We ran optB88-vdW//rev-vdW-DF2 on adsorbed MoO((CH₃)₃CN) on Mo(110) (remark: the same calculation in rev-vdW-DF2 missed its lab check; a ligand is bound by another atom than usual) and found that its formation energy (against Mo(s), CH4(g), NH3(g), H2O(g) and H2(g)) is -0.03 eV.

We ran LAK on r2SCAN geometries on a Zn atom (neighbours O at 1.92, 1.97 and 2.01 Å; nearest metal In at 2.77 Å; 5.1 Å from the defect) at an O vacancy (charge +1; the missing O was bonded to 2 In, 1 Ga and 1 Zn; nearest metals Ga at 1.9 Å, Zn at 2.4 Å, In at 2.7 Å, In at 2.8 Å and Zn at 3.4 Å) in reduced-density amorphous InGaZnO₄ (ρ = 4.75 g cm⁻³) (remark: a learned potential made the glass; this form is never the stable one in HSE06) and found that its net s spin on the atom (in its PAW sphere) is 0.057 electrons, its net p spin on the atom (in its PAW sphere) is 0.059 electrons and its net d spin on the atom (in its PAW sphere) is 0.006 electrons.

We ran r2SCAN with HSE06 band edges on an interstitial B atom (Bᵢ) in rutile magnesium fluoride (each chemical potential set to the energy per atom of the pure element) (remark: a lower state may be missing; an unsure finite-size correction; not checked against measurements) and found that its formation energy with Fermi level in mid gap is 3.19 eV and its most stable charge with Fermi level in mid gap is 3 e.

We ran PBEsol + a wind-force scattering model on the jump of one matrix aluminum atom into an adjacent vacant aluminum site in cubic nickel monoaluminide (NiAl) (Pm-3m) (jump distance 2.86 Å, fractional displacement (1, 0, 0)) (remark: the same calculation in r2SCAN missed its lab check; the calculated sign isn't robust; its sign is often wrong in transition metals) and found that its electron-wind coefficient K, the wind's effective charge times the resistivity (negative if pushed along the electron flow) (current along the jump) is 22 μΩ cm.

We ran r2SCAN with spin–orbit coupling on orthorhombic TaCoSi (Pnma) (r2SCAN-optimized geometry with lattice parameters b < a < c) and found that its ballistic conductance per area (across the (001) plane) is 0.119 ×10¹⁵ S/m², its ballistic conductance per area (across the (100) plane) is 0.110 ×10¹⁵ S/m², its ballistic conductance per area (across the (010) plane) is 0.157 ×10¹⁵ S/m², its ballistic conductance per area (across the (110) plane) is 0.148 ×10¹⁵ S/m², its ballistic conductance per area (across the (101) plane) is 0.115 ×10¹⁵ S/m² and its ballistic conductance per area (across the (011) plane) is 0.151 ×10¹⁵ S/m².

When gaseous AuMe(N2) (name: (dinitrogen)(methyl)gold) is calculated with binary-encounter-Bethe (BEB) theory on Hartree-Fock orbitals with an ωB97M-V threshold (remark: not checked against measurements; Hartree-Fock's electronic state may differ from DFT's), the total electron-impact ionization cross section at 10 eV is 0.141 Å², the total electron-impact ionization cross section at 12 eV is 0.489 Å², the total electron-impact ionization cross section at 15 eV is 1.66 Å², the total electron-impact ionization cross section at 20 eV is 3.97 Å², the total electron-impact ionization cross section at 30 eV is 7.54 Å² and the total electron-impact ionization cross section at 50 eV is 10.6 Å².

We ran r²SCAN on an O atom (bonded to 3 Ga; 3.01 Å from the defect) at interstitial H (charge -1; as a hydroxyl; nearest metals Ga at 2.4 Å, Ga at 2.4 Å, Zn at 2.9 Å, Ga at 2.9 Å and Ga at 3.3 Å) in amorphous gallium-zinc oxide (5:1 Ga:Zn) (remark: such values missed their lab check; a learned potential made the glass; metals trap two of the electrons, and in HSE06 such forms are almost never as stable as charge +1) and found that its quadrupole coupling C_Q of ¹⁷O is -5.62 MHz and its field-gradient asymmetry η is 0.72.

We ran DD-PBE0 on F on O's site in amorphous In-Ga oxide (In:Ga = 3:1) (at an O site originally bonded to In at 2.06 Å, In at 2.07 Å, In at 2.10 Å) (remark: a learned potential made the glass; not checked against measurements; one site in one model) and found that its reaction energy of filling the O vacancy (negative if favourable) (from ½F2, charge 0 when empty and +1 when filled, Fermi level at the conduction band minimum) is -4.44 eV and its reaction energy of filling the O vacancy (negative if favourable) (from ½F2, charge +2 when empty and +1 when filled, Fermi level at the conduction band minimum) is -4.41 eV.

When the (331) twin boundary in TiSi₂ with the C54 structure (with c the longest axis and a the shortest) is calculated with r²SCAN, the shortest Si-Si distance is 2.47 Å, the shortest Si-Ti distance is 2.47 Å and the shortest Ti-Ti distance is 2.89 Å.

We ran PBE0-D3(BJ) on gaseous MoOF and found that its Mo-F distance (centre to ligand) is 1.88 Å, its Mo-O distance (centre to ligand) is 1.663 Å, its intrinsic atomic orbital charge on the central Mo is 1.08 e and its Bader charge on the central Mo is 1.54 e.

We ran LDA on r2SCAN+rVV10 geometries on the short-circuited Cr/BaTiO₃/Cr heterostructure (tetragonal P4mm film, all layers (001)-oriented) (film: 17 cation layers, termination: TiO₂, electrodes: Cr (bcc) strained to the film, model: abrupt single-domain) (remark: the same calculation in HSE06 missed its lab check; sensitive to spin; carriers spilled into the film in r2SCAN+rVV10, so barriers and fields reflect a pinned band edge, not the interface) and found that its electron barrier (interface that the polarization points away from) is 0.41 eV, its electron barrier (interface that the polarization points toward) is -0.16 eV, its hole barrier (interface that the polarization points away from) is 1.35 eV and its hole barrier (interface that the polarization points toward) is 1.92 eV.

When Sc(MeCp)3 adsorbed on Al/Sc-terminated Al3Sc(111) is calculated with rev-vdW-DF2 (remark: this method missed its lab check), the adsorption energy (negative if bound) is -1.63 eV and the formation energy (against Sc(s), CH4(g) and H2(g)) is 14.56 eV.

We ran r2SCAN+rVV10 on one H2 molecule in borosilicate glass (Si₃₀B₈O₇₂ model, Si:B = 15:4) (at one cell's limiting aperture, a ring window of 6 Si, 2 B and 8 O atoms, centered 2.05 Å from the closest atom of the undeformed glass, nearest contact H–O 2.11 Å) (remark: the glass is a bond-switching model) and found that its length of the hop over the barrier is 5.8 Å, its largest net move of an atom of the glass in the hop over the barrier is 0.2 Å, its barrier of that single hop from its shallower side (at coarser settings) is 0.27 eV and its barrier of that single hop from its deeper side (at coarser settings) is 0.51 eV.

When scission of CH₂NH* into CH₂N* and H* on the (011) face of PtSi terminated by Si (axes b < a < c) is calculated with harmonic transition-state theory on r2SCAN+rVV10//rev-vdW-DF2 (remark: the same calculation in rev-vdW-DF2 missed its lab check on barriers), the log10 of the forward rate constant in s⁻¹ (200 °C) is -1.9, the log10 of the forward rate constant in s⁻¹ (300 °C) is 0.9, the log10 of the forward rate constant in s⁻¹ (400 °C) is 2.8, the log10 of the backward rate constant in s⁻¹ (300 °C, per site at unit coverages) is 0.7 and the log10 of the reaction probability per collision from the gas (300 °C) is 0.0.

We ran PBE0-D3(BJ)//ωB97X-D3(BJ) on electron-impact dissociative attachment of RuO₂Br₂ gas forming RuOBr₂ and O⁻ (remark: not checked against measurements; a ground state's spin is unsure) and found that its thermochemical threshold energy at 0 K is 2.36 eV.

When a free-standing (01-12) film of 8 cation layers cut from α (corundum, R-3c) Ga2O3 (indexed on a 5.0 × 5.0 × 13.4 Å cell, bare) is calculated with r2SCAN+rVV10 (remark: not checked against measurements), the spacing between cation layers 1 and 2 (counted from the surface, mean of both faces) is 1.376 Å, the spacing between cation layers 2 and 3 (counted from the surface, mean of both faces) is 2.169 Å, the spacing between cation layers 3 and 4 (counted from the surface, mean of both faces) is 1.513 Å and the spacing between cation layers 4 and 5 (counted from the surface, mean of both faces) is 2.105 Å.

When the gas-phase ion-pair formation e⁻ + SiMe2(OiPr) → SiMe(OiPr)⁺ + CH3⁻ + e⁻ is calculated with ωB97M-V//ωB97X-D3(BJ) (remark: not checked against measurements), the thermochemical threshold energy at 0 K is 9.77 eV.

We ran r²SCAN on an O atom (bonded to 2 Ga and 1 Zn at 1.83 to 1.94 Å) in amorphous indium gallium zinc oxide with an atomic ratio of In:Ga:Zn = 1:3:2 (defect-free, melt-quenched sample 2) (remark: such values missed their lab check; a learned potential made the glass) and found that its quadrupole coupling C_Q of ¹⁷O is 5.03 MHz and its field-gradient asymmetry η is 0.10.

We ran rev-vdW-DF2 on single-atom C adsorbate on the mixed Al+Rh termination of RhAl(110) and found that its net Bader charge on the adsorbate is -1.64 e, its work function change on adsorption (one adsorbate per 1.01 nm²) is -0.01 eV and its highest harmonic wavenumber of the adsorbate is 793 cm-1.

We ran r2SCAN+rVV10 on the reaction Si-O + HF → Si-F + H-O of one molecule with one Si-O bond in amorphous SiO2 (at one 1.63 Å bond picked as typical, with the attacked Si bonded to 4 O, and the leaving O to 2 Si at an angle of 128° to the bond, in the product) (remark: a learned potential made the glass) and found that its Bader charge of the attacked Si is 3.27 e, its Bader charge of the leaving O is -1.46 e, its Bader charge of the molecule's F is -0.86 e and its Bader charge of the transferred H is 0.65 e.

We ran transition-state theory on HSE06-D3(BJ)//r2SCAN+rVV10 on the reaction [C7H5O2]* + Ru(tmm)(CO)3 → [C7H5O2]Ru(tmm)(CO)2* + CO (Ru(tmm)(CO)3 = tricarbonyl(trimethylenemethane)ruthenium) at a full inhibitor layer of benzoic acid (bound by PhCOOH + NH2* → C7H5O2* + NH3; 4.3 per nm²) on a-Si₃N₄ with an areal density of 4.3 per nm² for NH₂ and 4.3 per nm² for NH (surface cell area 1.16 nm², p = 10 Pa) (remark: not checked against measurements; from a constrained structure, not a true saddle; its edge-sharing tetrahedra may be unusually reactive; one patch of a glass that a learned potential made; the final products' energy is unknown; the slab has a lower form; with estimated vibrations) and found that its log10 of the net rate per site in s⁻¹, ignoring competing reactions (150 °C) is -62.6, its log10 of the net rate per site in s⁻¹, ignoring competing reactions (250 °C) is -50.7 and its log10 of the net rate per site in s⁻¹, ignoring competing reactions (350 °C) is -42.5.

When brookite TiO₂(001) (Pbca, free-standing slab, 6 cation layers) (planes indexed using lattice constants 9.2, 5.4, 5.1 Å, after adsorption of 1 NH₃ on each face of the 50 Å² cell) is calculated with r2SCAN+rVV10 (remark: not checked against measurements; these methods wrongly put other TiO2 phases below rutile), the energy relative to the bulk rutile (P42/mnm) phase and free NH3 at 0 K is 241.5 meV per cation and the energy of the crystal that it was cut from relative to the bulk rutile (P42/mnm) phase is -15.8 meV per cation.

When the gas-phase dissociative electron attachment e⁻ + Ir(hfac)(cod) → Ir(cod) + hfac⁻ (cod: 1,5-cyclooctadiene, hfac: hexafluoroacetylacetonato) is calculated with B2GP-PLYP-D3(BJ)//ωB97X-D3(BJ) (remark: not checked against measurements), the thermochemical threshold energy at 0 K is 1.55 eV.

When a vacancy of Al next to a vacancy of O in alpha-Al2O3 (R-3c) (in its lowest form at each charge) is calculated with DD-r2SCAN (remark: the supercell may bias an open shell's anisotropy; not checked against measurements), the lowest principal value of the elastic dipole (positive if it expands the crystal) (charge +1, Fermi level at the valence band top) is 2.3 eV, the middle principal value of the elastic dipole (positive if it expands the crystal) (charge +1, Fermi level at the valence band top) is 7.1 eV and the highest principal value of the elastic dipole (positive if it expands the crystal) (charge +1, Fermi level at the valence band top) is 13.5 eV.

We ran ωB97M-V//ωB97X-D3(BJ) on gaseous TaCl3 (name: tantalum trichloride) (remark: a ground state's spin is unsure) and found that its Ta 5d share of the extra electron's orbital in the relaxed anion is 83 %, its Cl 3p share of the extra electron's orbital in the relaxed anion is 13 %, its share of the extra electron's orbital in the relaxed anion that lies outside the free atoms' occupied shells is 5 % and its root-mean-square radius of the extra electron's orbital in the relaxed anion is 1.5 Å.

When one Ne atom in amorphous SiN:H network in which H makes up 20% of the atoms (Si₄₄N₆₂H₂₆ cell) is calculated with transition-state theory on rev-vdW-DF2 on r2SCAN+rVV10 geometries (remark: not checked against measurements; the glass is a bond-switching model; uncertain by an order of magnitude or more; a real film may be far more permeable; in some cells the barrier is only a lower bound for its path, or the top is approximate, as no saddle converged), the log10 of the permeability in mol/(m s Pa) (dilute gas, 25 °C, median over 5 cells) is -36.1, the log10 of the permeability in mol/(m s Pa) (dilute gas, 200 °C, median over 5 cells) is -27.9 and the log10 of the permeability in mol/(m s Pa) (dilute gas, 400 °C, median over 5 cells) is -23.8.

We ran RPBE//rev-vdW-DF2 on an adlayer of Cp on Si-terminated tetragonal MoSi2(112) (lateral cell area: 1.24 nm²) (remark: not checked against measurements) and found that its mean formation energy per adsorbate (0.8 per nm², against CH4(g) and H2(g)) is 6.44 eV, its mean formation energy per adsorbate (1.6 per nm², against CH4(g) and H2(g)) is 6.48 eV, its mean formation energy per adsorbate (2.4 per nm², against CH4(g) and H2(g)) is 6.52 eV, its mean formation energy per adsorbate (3.2 per nm², against CH4(g) and H2(g)) is 6.50 eV, its mean formation energy per adsorbate (4.0 per nm², against CH4(g) and H2(g)) is 6.70 eV and its mean formation energy per adsorbate (4.8 per nm², against CH4(g) and H2(g)) is 6.99 eV.

When an O atom (bonded to 2 In and 2 Ga; to 2 In and 1 Ga without the defect; 2.93 Å from the defect) at an O vacancy holding one H (charge -1; as H on metal; the missing O was bonded to 2 In and 2 Ga; nearest metals Ga at 1.9 Å, Ga at 2.4 Å, In at 2.5 Å, In at 2.6 Å and In at 2.7 Å) in amorphous indium-gallium oxide (1:2 In:Ga) is calculated with r²SCAN (remark: not checked against measurements; a learned potential made the glass; metals trap two of the electrons, and in HSE06 such forms are almost never as stable as charge +1; without the cell's charged background, about 0.2 eV higher per unit of positive charge; with the core hole its sign may differ), the initial-state O 1s binding-energy shift (relative to its element's mean in the defect-free film) is 0.32 eV and the initial-state O 1s binding-energy shift (relative to the same atom without the defect) is 0.31 eV.

When the gas-phase reaction Lu(OiPr)3 → Lu(OH)(OiPr)2 + propene is calculated with transition-state theory on CCSD(T)//PBE0-D3(BJ) (remark: not checked against measurements), the log10 of the high-pressure rate constant in s⁻¹ (200 °C) is -18.4, the log10 of the high-pressure rate constant in s⁻¹ (300 °C) is -13.0 and the log10 of the high-pressure rate constant in s⁻¹ (400 °C) is -9.1.

When the PCl(NCO)⁻ + Cl dissociation channel of isolated PCl₂(NCO)⁻ is calculated with ωB97M-V//ωB97X-D3(BJ) (remark: not checked against measurements), the dissociation energy at 0 K is 3.04 eV.

We ran ωB97X-D3(BJ) on the exit-channel complex of the gas-phase Ni(CH₂CHCH₂)₂ + Si₂H₆ → NiH(CH₂CHCH₂) + CH₂CHCH₂SiH₂SiH₃ ligand exchange (in the singlet electronic state) and found that its Ni-C distance (bond that the reaction breaks) is 3.52 Å, its Ni-C Mayer bond order (bond that the reaction breaks) is 0.00, its Si-H distance (bond that the reaction breaks) is 1.73 Å, its Si-H Mayer bond order (bond that the reaction breaks) is 0.40, its Ni-H distance (bond that the reaction forms) is 1.49 Å and its Ni-H Mayer bond order (bond that the reaction forms) is 0.50.

When gaseous WCl2(OH) (name: dichloro(hydroxo)tungsten) is calculated with ωB97M-V//ωB97X-D3(BJ) (remark: a ground state's spin is unsure), the change in the cation's energy on relaxing from the neutral's geometry is -0.66 eV and the change in the anion's energy on relaxing from the neutral's geometry is -0.08 eV.